First-principles data

We ran PBEsol on a neutral Rh vacancy in La3Rh2Pt7 (space group C2/m) (36-atom cell, from the pure elements) and found that its formation energy is 0.78 eV.

We ran PBEsol on tetragonal Sc2TiAs3 (space group I4/mmm) and found that its atomic volume is 18.7 Å3/atom.